pristine (111) facet of Ir, ordered monolayer of the alkyne C8H6 (R-C≡CH → RCC* + ½ H2, R = phenyl) / rev-vdW-DF2 (remark: this kind of calculation missed its lab check) / packing density with the lowest energy per molecule among 3.93, 4.49 and 5.24: 3.93 molecules/nm²
amorphous InGaZnO_x (In/Ga/Zn molar ratio 1/4/1), O atom (of a hydroxyl; neighbours Ga at 1.94 Å (which has 4 O), Zn at 2.04 Å (4 O); H at 0.970 Å; 0.97 Å from the defect) at interstitial H (charge +1; as a hydroxyl; nearest metals Ga at 2.5 Å, Zn at 2.5 Å, In at 3.0 Å, Ga at 3.4 Å and In at 3.4 Å), spectral broadening 1 eV, measured ZnO peak used as the energy calibration standard / LAK with a full core hole on r2SCAN geometries (remark: such values missed their lab check; a learned potential made the glass) / E_onset (O K-edge, σ = 0.25 Mb): 533.84 eV / center of mass of the O K-edge XAS spectrum between 528 and 548 eV: 539.27 eV / E_peak of the O K-edge absorption (single peak): 536.4 eV
α-quartz SiO2(0001) hydroxylated with 9.7 geminal silanols per square nanometre, reaction O-H* + AlMe3 → O-AlMe2* + CH4 (first ligand exchange), 1.44 nm² surface cell / HSE06-D3(BJ)//r2SCAN+rVV10 (remark: not checked against measurements) / adsorption energy of the reactant before it reacts (negative values mean binding): -1.01 eV / E_rxn (separated products vs. separated reactants): -2.00 eV / reaction energy for the lowest-energy site found, between separated reactants and separated products: -2.78 eV / reaction energy from separated reactants to adsorbed products, before desorption: -2.18 eV / desorption energy of the gaseous product: 0.18 eV
symmetrically dimerized bare diamond(100)(2×1) surface, C atom (in C4H12NSi; bonded to 3 H and N; one of 2 alike) of reacted SiMe3(NMe2) (split into C4H12NSi (on C) and CH3 (on C)), areal coverage of 0.99 per square nanometer / r2SCAN ΔSCF on r2SCAN+rVV10 geometries (remark: its lab check passed, but had no case like this; other products may be lower) / binding energy E_b of the carbon 1s level with respect to the vacuum level of the surface without adsorbates (calibrated to one measured line): 291.01 eV / ΔBE(C 1s) vs. the substrate peak: 0.06 eV / C 1s BE shift from the substrate line (initial-state part only): -0.94 eV / final-state contribution to the C 1s core-level shift relative to the substrate peak: 1.00 eV